Within rev-vdW-DF2//r2SCAN+rVV10, atomic Cl adsorbed on Ge(111), with one Cl on each top Ge atom (coverage of 0.80 × 10¹⁴ cm⁻²) (remark: not checked against measurements; a self-trapped state could be lower; the gap nearly closes, so it's sensitive to the cell and method; a bond of the surface opens) is found to have an adsorption energy (negative if bound) of -1.36 eV and an adsorption energy (against half a free Cl2 molecule) of 0.05 eV.

An H atom (neighbours Zn at 1.70 Å (which has 4 O), In at 2.02 Å (5 O); nearest O at 2.28 and 2.49 Å) with the most spin in its sphere at interstitial H (charge 0; as H on metal; nearest metals Zn at 1.7 Å, In at 2.0 Å, Zn at 2.8 Å, Zn at 2.9 Å and Zn at 3.0 Å) in amorphous In-Ga-Zn oxide (In:Ga:Zn = 2:1:3) was studied in LAK on r2SCAN geometries (remark: a learned potential made the glass; the structure isn't a minimum in HSE06; this form is never the stable one in HSE06), where its net s spin on the atom (in its PAW sphere) equals 0.174 electrons.

Within transition-state theory on rev-vdW-DF2//r2SCAN+rVV10, H2O adsorbed on a full inhibitor layer of bis(dimethylamino)dimethylsilane (bound by SiMe2(NMe2)2 + H* → SiC4H12N* + C2H7N; 2.3 per nm²) on hydroxylated monoclinic ZrO2(-111), with 4.5 bridging OH per nm² (1.33 nm² cell) (remark: r2SCAN+rVV10 missed its lab check on layers' densities and losses) is found to have a Arrhenius activation energy of molecular desorption (250 °C) of 0.79 eV, a log10 of the rate constant of molecular desorption in s⁻¹ (150 °C) of 7.2, a log10 of the rate constant of molecular desorption in s⁻¹ (250 °C) of 9.0, a log10 of the rate constant of molecular desorption in s⁻¹ (350 °C) of 10.2 and a log10 of the rate constant of molecular desorption in s⁻¹ (450 °C) of 11.1.

An H atom (neighbours In at 1.82 Å (which has 5 O), In at 2.12 Å (5 O), Zn at 2.24 Å (4 O); nearest O at 2.36 and 2.51 Å) at interstitial H (charge -1; as H on metal; nearest metals In at 1.8 Å, In at 2.1 Å, Zn at 2.2 Å, Zn at 2.8 Å and Ga at 3.0 Å) in amorphous mixed oxide of indium, gallium and zinc in the atomic proportions 4:1:1 was studied in r2SCAN meta-GGA (remark: such values missed their lab check, which had only other elements; a learned potential made the glass; the structure isn't a minimum in HSE06; usually not the lowest form at this charge), where its quadrupole coupling C_Q of ²H equals 0.056 MHz and its field-gradient asymmetry η equals 0.28.

P on Sb's site in zinc-blende GaSb (space group F-43m) (neutral, 1e20 defects/cm³) was studied in HSE06 (partly with r2SCAN force constants) + T-matrix and Boltzmann transport (remark: the same calculation in r2SCAN missed its lab check), where its lattice thermal conductivity at 300 K (free paths limited by boundaries to 20 nm) equals 4.05 W/(m K), its lattice thermal conductivity at 300 K (free paths limited by boundaries to 100 nm) equals 8.78 W/(m K) and its lattice thermal conductivity at 300 K (free paths limited by boundaries to 1000 nm) equals 18.3 W/(m K).

the gas-phase dissociative electron attachment e⁻ + Si2H6 → Si2H5⁻ + H was studied in CCSD(T)//ωB97X-D3(BJ) (remark: not checked against measurements), where its thermochemical threshold energy at 0 K equals 1.95 eV.

the gas-phase reaction GaCl2(O2CH) → GaHCl2 + CO2 was studied in transition-state theory on CCSD(T)//PBE0-D3(BJ) (remark: not checked against measurements), where its log10 of the high-pressure rate constant in s⁻¹ (200 °C) equals -5.2, its log10 of the high-pressure rate constant in s⁻¹ (300 °C) equals -1.9 and its log10 of the high-pressure rate constant in s⁻¹ (400 °C) equals 0.4.

Within harmonic transition-state theory on rev-vdW-DF2, CH4(ads) → CH3(ads) + H(ads) on Mo(110) with a preadsorbed CH3 density of 5.3 nm⁻² (cell cross-section 1.12 nm^2) (remark: this method missed its lab check on clean surfaces' barriers; the barrier may be too high, as the path starts above the reactants' lowest state) is found to have a log10 of the forward rate constant in s⁻¹ (200 °C) of 0.5, a log10 of the forward rate constant in s⁻¹ (300 °C) of 2.2, a log10 of the forward rate constant in s⁻¹ (400 °C) of 3.4, a log10 of the backward rate constant in s⁻¹ (300 °C, per site at unit coverages) of 4.6 and a log10 of the reaction probability per collision from the gas (300 °C, if the layer doesn't block it) of -9.3.